First-principles data

Task: estimate the r²SCAN with spin–orbit coupling result for CsYCdBr$_{6}$ (#149).
Answer: hole-band spin splitting 3 meV and SOC-induced conduction-band spin splitting 0.00 meV